{"compound": "HfRhGe (hafnium rhodium germanide)", "space_group": "Pnma", "method": "DFT (r2SCAN)", "formation enthalpy [eV per atom]": -0.93}
{"compound": "CaPb2S3 (calcium lead sulfide)", "space_group": "P-3m1", "method": "WC", "formation enthalpy [eV per atom]": -1.20}
{"compound": "Al7P2As3Sb2", "space_group": "R3m", "method": "TM", "remark": "doubtful: it includes the strain energy of another functional's geometry", "formation enthalpy [eV per atom]": -0.28}
{"compound": "Ta3MgN (tantalum magnesium nitride)", "space_group": "Cmcm", "method": "MACE-MPA-0 (machine-learned potential)", "formation enthalpy [eV per atom]": -0.31}
{"compound": "intermetallic La4Pt3Au", "space_group": "Pmm2", "method": "DFT (PBEsol)", "formation enthalpy [eV per atom]": -1.03}
{"compound": "TlAsP2S6", "space_group": "P21", "method": "MACE-MPA-0 (machine-learned potential)", "formation enthalpy [eV per atom]": -0.27}
{"compound": "In3GaAs2Sb2", "space_group": "P3m1", "method": "hybrid DFT (HSE06)", "remark": "doubtful: it includes the strain energy of another functional's geometry", "formation enthalpy [eV per atom]": -0.24}
{"compound": "intermetallic Sc5Co4Sn", "space_group": "P4/mmm", "method": "hybrid DFT (HSE06)", "remark": "doubtful: it relaxed to a cell whose proportions differ from the given one's by over 8%", "formation enthalpy [eV per atom]": -0.54}
{"compound": "intermetallic Cu3In2", "space_group": "Cmce", "method": "BEEF-vdW", "remark": "doubtful: it includes the strain energy of another functional's geometry", "formation enthalpy [eV per atom]": 0.07}
{"compound": "Cd5OS4", "space_group": "I-4m2", "method": "DFT (r2SCAN)", "formation enthalpy [eV per atom]": -0.84}
{"compound": "intermetallic Ag12Al5Zn", "space_group": "P-62m", "method": "hybrid DFT (HSE06)", "formation enthalpy [eV per atom]": -0.09}
{"compound": "MnCoGe (manganese cobalt germanide)", "space_group": "I4mm", "method": "AM05", "remark": "doubtful: it includes the strain energy of another functional's geometry", "formation enthalpy [eV per atom]": -0.01}
{"compound": "Sn2Si2CGe3", "space_group": "Cmm2", "method": "SOGGA", "formation enthalpy [eV per atom]": 0.31}
{"compound": "delafossite silver indium oxide", "space_group": "R-3m", "method": "MACE-MPA-0 (machine-learned potential)", "formation enthalpy [eV per atom]": -1.18}
{"compound": "SnMoSe3Te", "space_group": "Pm", "method": "DFT-LDA", "formation enthalpy [eV per atom]": -0.20}
{"compound": "KBiSeTe", "space_group": "R3m", "method": "DFT-LDA", "formation enthalpy [eV per atom]": -0.77}
{"compound": "Sc5Mn4Cu", "space_group": "P4/mmm", "method": "DFT (r2SCAN)", "remark": "doubtful: it includes the strain energy of another functional's geometry", "formation enthalpy [eV per atom]": 0.03}
{"compound": "Ir2Mo2Si3Ge", "space_group": "P4mm", "method": "vdW-DF-cx", "remark": "doubtful: it includes the strain energy of another functional's geometry", "formation enthalpy [eV per atom]": -0.21}
{"compound": "PbLa2ZrO6 (lead lanthanum zirconium oxide)", "space_group": "R32", "method": "DFT (r2SCAN)", "formation enthalpy [eV per atom]": -2.87}
{"compound": "CdHg2ZnS4 (cadmium mercury zinc sulfide)", "space_group": "P3m1", "method": "DFT-LDA", "formation enthalpy [eV per atom]": -0.51}
{"compound": "Hf5NbC3", "space_group": "P31m", "method": "PET-OMAD-S (machine-learned potential)", "formation enthalpy [eV per atom]": -0.69}
{"compound": "CoRu2Fe", "space_group": "P4/mmm", "method": "PET-OMat-S (machine-learned potential)", "formation enthalpy [eV per atom]": 0.17}
{"compound": "Nb2MoSe2Te4", "space_group": "P3m1", "method": "r2SCAN-L", "remark": "doubtful: it includes the strain energy of another functional's geometry", "formation enthalpy [eV per atom]": -0.50}
{"compound": "Au12Sn3Sb (gold tin antimonide)", "space_group": "Fmm2", "method": "DFT (r2SCAN)", "formation enthalpy [eV per atom]": 0.01}